Crystal & Symmetry & System & Method & Remark & Result \\
\hline
H interstitial in amorphous InGaZnO$_4$ (cooling rate 270 K/ps) & - & 168-atom model no. 1 & HSE06 + transition-state theory with r²SCAN prefactors & a learned potential made the glass; the activation energy is too high, to judge by measurements & log10 of the defect's diffusivity in cm²/s (charge +1, at 100 °C) -19.1; log10 of the defect's diffusivity in cm²/s (charge +1, at 200 °C) -15.2; log10 of the defect's diffusivity in cm²/s (charge +1, at 300 °C) -12.7; log10 of the defect's diffusivity in cm²/s (charge +1, at 400 °C) -10.9 \\
HfCl$_4$ adsorbed on GaN(0001) with NH$_2$ on 3/4 of the top Ga atoms and NH$_3$ on the remaining 1/4 & - & associative (non-dissociative) adsorption at 0.95 nm⁻² & r²SCAN+rVV10 & the slab has an unscreened polarization field & deformation energy of the surface 2.49 eV; deformation energy of the adsorbate 3.67 eV; interaction energy of the deformed adsorbate and surface -7.82 eV; nonlocal dispersion term of the adsorption energy -0.58 eV; zero-point energy change on adsorption 0.03 eV; highest harmonic wavenumber of the adsorbate 300 cm-1 \\
Ti2N & P42/mnm & dissolved Mo, rich limits set by the pure elements or spontaneous vacancies, ignoring other compounds & r²SCAN & not checked against measurements; a lower, disordered structure isn't counted; this route is in doubt & equilibrium activation energy of diffusion as an interstitial, from its most stable site (Ti-rich) 5.13 eV; equilibrium activation energy of diffusion as an interstitial, from its most stable site (N-rich) 7.33 eV \\
RuCp2 adsorbed on bare In0.5Ga0.5As(110) & - & associative (non-dissociative) adsorption at 0.69 nm⁻² & RPBE-D3//r²SCAN+rVV10 & the same calculation in r2SCAN+rVV10 missed its lab check; the alloy is an ordered stand-in & adsorption energy (negative if bound) -0.61 eV \\
a-InGaZnO (In:Ga:Zn = 2:1:2) & - & Zn atom (bonded to 4 O; 3.48 Å from the defect) at an O vacancy holding one H (charge +1; as H on metal; the missing O was bonded to 3 In; nearest metals In at 2.1 Å, In at 2.1 Å, In at 2.6 Å, In at 3.3 Å and Zn at 3.5 Å) & HSE06 on r²SCAN geometries & such values missed their lab check; a learned potential made the glass & quadrupole coupling C_Q of ⁶⁷Zn 24.1 MHz \\
5-layer stack of BN in Ab Bc Ca Ac Cb stacking & - & stacking listed bottom to top, anions in uppercase & rev-vdW-DF2 with spin-orbit coupling & not checked against measurements & mean electrostatic potential at layer 2's atoms minus layer 1's (from the bottom) 163.0 mV; mean electrostatic potential at layer 3's atoms minus layer 2's (from the bottom) 141.0 mV; mean electrostatic potential at layer 4's atoms minus layer 3's (from the bottom) 5.1 mV; mean electrostatic potential at layer 5's atoms minus layer 4's (from the bottom) 105.0 mV \\
interstitial O in amorphous In-Zn oxide (In:Zn = 5:1) & - & at a site where it rests at charge 0 as a peroxide ion, with O bonded to In at 2.19 Å, In at 2.26 Å, In at 2.37 Å, and O bonded to In at 2.18 Å, Zn at 2.20 Å, In at 2.23 Å & r²SCAN & a learned potential made the glass; not checked against measurements, and a related check on crystals missed; a single hole may be bound too weakly; one site in one model; a lower form of another sort isn't counted & effective correlation energy U -0.40 eV \\
gas-phase dissociation PdCp(OH) → PdCp + OH & - & - & B2GP-PLYP-D3(BJ)//ωB97X-D3(BJ) & not checked against measurements; a ground state's spin is unsure; a structure keeps a stray imaginary mode & bond dissociation energy at 0 K 2.70 eV \\
HfO$_2$ (polar orthorhombic Pca2₁) doped with Mn on 9.38% of the cation sublattice and charge-balanced by vacancies on 4.69% of O sites & - & relaxed lattice parameters and positions (zero stress), one Hf$_{29}$Mn$_3$O$_{61}$ SQS, no configurational averaging & GGA-PBEsol & not checked against measurements; the polar phase is strongly distorted & lattice constant a 5.174 Å; lattice constant b 5.037 Å; lattice constant c 5.063 Å \\
zinc-blende ZnS & F-43m & H migration by the interstitial mechanism, path: the lowest for long-range travel, charge +1 & r²SCAN & not checked against measurements & migration barrier 0.62 eV; migration volume (positive if pressure raises the barrier) -5.6 Å³; slope of the migration barrier with tensile biaxial strain in the (001) plane (minimum over orientations) 1 meV/%; slope of the migration barrier with tensile biaxial strain in the (001) plane (maximum over orientations) 64 meV/%; slope of the migration barrier with tensile strain under uniaxial stress along [110] (minimum over orientations) 1 meV/%; slope of the migration barrier with tensile strain under uniaxial stress along [110] (maximum over orientations) 62 meV/% \\
F-terminated m-ZrO$_2$($\bar{1}$11) (18.0 F nm⁻²) & - & surface Zr atom (bonded to 3 F and 4 O; 2.7 Å below the surface's top heavy atom; one of 3 alike) & PBEsol ΔSCF on r²SCAN+rVV10 geometries & its lab check passed, but had no case like this; the surface is metastable, as it has a lower form; its calibration, in a metal, may not carry over; less sure for a transition metal in a compound & core-level Zr 3d5/2 binding energy (from the vacuum level, calibrated to one measured line) 189.21 eV \\
gas-phase dissociation Te(tBu)F⁺ → TeF + tBu⁺ & - & - & ωB97M-V//ωB97X-D3(BJ) & not checked against measurements & dissociation energy at 0 K 0.62 eV \\
the gas-phase dissociative ionization e⁻ + CoH(CO)2 → Co(CO)2⁺ + H + 2 e⁻ & - & - & ωB97M-V//ωB97X-D3(BJ) & not checked against measurements & thermochemical threshold energy at 0 K 8.90 eV \\
orthorhombic Hf0.5Zr0.5O2 between TiN(111) electrodes with 5.6 more O per nm² & - & Hf atom (bonded to 7 O at 2.05 to 2.82 Å; 3.0 Å into the orthorhombic Hf0.5Zr0.5O2 from the electrode's outer plane that the polarization points towards) in a stack & r²SCAN ΔSCF & atoms' shifts narrowly missed their lab check; one small model of the interface; the oxide has a head-to-head domain wall; a final state screened by an electron from the metal, up to 1 eV under the poorly screened one; the oxide's binding energies are probably too high & difference of the Hf 4f binding energy from that of gaseous HfF4 (the solid's counted from the Fermi level, and the gas's from the vacuum level) -8.40 eV \\
tetragonal YCuAs$_2$ & P4/nmm, #129 & structure optimized with r2SCAN & r²SCAN + SOC & - & ballistic conductance per area (across the (001) plane) 0.0752 ×10¹⁵ S/m²; ballistic conductance per area (across the (100) plane) 0.493 ×10¹⁵ S/m²; ballistic conductance per area (across the (110) plane) 0.422 ×10¹⁵ S/m²; ballistic conductance per area (across the (101) plane) 0.460 ×10¹⁵ S/m²; ballistic conductance per area (across the (111) plane) 0.407 ×10¹⁵ S/m² \\
clean AlAs(110) & - & reaction Zn(CH3)2(g) → ZnCH3* + CH3* (dissociative adsorption; ZnCH3 goes to the As atom and CH3 to the Al atom) at two bonded surface atoms (bare Al and bare As), 1.36 nm² cell & HSE06-D3(BJ)//r²SCAN+rVV10 & not checked against measurements & adsorption energy before reaction (negative if bound) -1.61 eV; reaction energy (from the separated reactants to the product) -1.73 eV \\